Calculated properties

S substituting for C (6-fold site) in Nb2VCN2 (P3m1) (1 in 8) was studied in PET-MAD-S 1.6 (machine-learned potential), where its substitution energy E_sub equals 1.66 eV. The (0001) surface plane of YAgSSe (R-3m) (d_slab = 10.9 Å) was studied in HISS, where its VBM depth below vacuum equals 7.14 eV. Y₂IrPdC (P4/mmm) was studied in AM05, where its density of states within about 0.4 eV of the Fermi energy equals 0.417 states/eV per atom. The (1 0 0) surface plane of In₂AlN₂As (Imm2) (d_slab = 9.2 Å) was studied in rev-vdW-DF2, where its electron affinity (EA) equals 4.82 eV.